Simulation summary

[DFT-HSE06] lanthanum tantalum oxide LaTaO4 [#115]: calculated band gap = 3.56 eV